r²SCAN run on a-InGaZnO₄ (cooling rate 3 K/ps), Ga atom (bonded to 4 O; 3.93 Å from the defect) at an O vacancy holding two H (charge 0; as two H on metals; the missing O was bonded to 2 In and 2 Zn; nearest metals In at 2.0 Å, Zn at 2.0 Å, Zn at 2.2 Å, In at 2.7 Å and Ga at 3.3 Å) (remark: such values missed their lab check; a learned potential made the glass) finished: ⁷¹Ga quadrupole coupling C_Q (eQV_zz/h) = -20.3 MHz, EFG tensor asymmetry = 0.73
HSE06 on r²SCAN geometries run on non-crystalline In-Ga oxide of metal composition In:Ga = 1:2, Ga atom (bonded to 4 O; 3.23 Å from the defect) at an O vacancy holding one H (charge +1; as H on metal; the missing O was bonded to 2 In and 2 Ga; nearest metals Ga at 1.9 Å, In at 2.1 Å, In at 2.3 Å, Ga at 2.5 Å and Ga at 3.7 Å) (remark: such values missed their lab check; a learned potential made the glass; the structure isn't a minimum in HSE06) finished: ⁷¹Ga quadrupole coupling C_Q (eQV_zz/h) = 13.5 MHz
LAK on r²SCAN geometries run on amorphous In-Ga-Zn-O (In:Ga:Zn = 1:3:6), Ga atom (bonded to 4 O; 3.32 Å from the defect) at an O vacancy holding one H (charge +1; as H on metal; the missing O was bonded to 4 Zn; nearest metals Zn at 2.0 Å, Zn at 2.0 Å, Zn at 2.9 Å, Zn at 2.9 Å and Zn at 3.3 Å) (remark: such values missed their lab check; a learned potential made the glass) finished: ⁷¹Ga quadrupole coupling C_Q (eQV_zz/h) = 17.7 MHz
HSE06 on r²SCAN geometries run on non-crystalline Ga-Zn oxide of metal composition Ga:Zn = 1:2, Ga atom (with a share of the trapped electrons; neighbours O at 1.89, 1.90 and 1.95 Å; nearest metal Zn at 2.34 Å; 1.94 Å from the defect) at an O vacancy (charge 0; the missing O was bonded to 2 Ga and 1 Zn; nearest metals Zn at 1.5 Å, Ga at 1.9 Å, Ga at 2.4 Å, Ga at 2.9 Å and Zn at 3.2 Å) (remark: such values missed their lab check; a learned potential made the glass; includes a lasting rearrangement of the glass) finished: ⁷¹Ga quadrupole coupling C_Q (eQV_zz/h) = -30.9 MHz, EFG tensor asymmetry = 0.14
LAK on r²SCAN geometries run on non-crystalline Ga-Zn oxide of metal composition Ga:Zn = 1:1, Ga atom (bonded to 4 O; 2.73 Å from the defect) at an O vacancy (charge +2; the missing O was bonded to 2 Ga and 1 Zn; nearest metals Ga at 1.7 Å, Ga at 2.0 Å, Zn at 2.3 Å, Ga at 2.6 Å and Ga at 2.7 Å) (remark: such values missed their lab check; a learned potential made the glass) finished: ⁷¹Ga quadrupole coupling C_Q (eQV_zz/h) = -19.8 MHz
HSE06 on r²SCAN geometries run on amorphous In-Ga-Zn-O (In:Ga:Zn = 1:4:1), Ga atom (bonded to 5 O at 1.88 to 2.06 Å), defect-free quenched configuration #3 (remark: such values missed their lab check; a learned potential made the glass) finished: ⁷¹Ga quadrupole coupling C_Q (eQV_zz/h) = -19.3 MHz
r²SCAN run on non-crystalline Ga-Zn oxide of metal composition Ga:Zn = 2:1, Ga atom (bonded to 4 O at 1.81 to 1.94 Å) (the lower in coupling of 2 such), defect-free quenched configuration #7 (remark: such values missed their lab check; a learned potential made the glass) finished: ⁷¹Ga quadrupole coupling C_Q (eQV_zz/h) = 18.4 MHz, EFG tensor asymmetry = 0.53
HSE06 on r²SCAN geometries run on Ga₂O₃ in the amorphous phase, Ga atom (bonded to 4 O; 3.15 Å from the defect) at an O vacancy (charge +2; the missing O was bonded to 3 Ga; nearest metals Ga at 1.9 Å, Ga at 1.9 Å, Ga at 2.0 Å, Ga at 3.1 Å and Ga at 3.2 Å) (remark: such values missed their lab check; a learned potential made the glass) finished: ⁷¹Ga quadrupole coupling C_Q (eQV_zz/h) = 13.9 MHz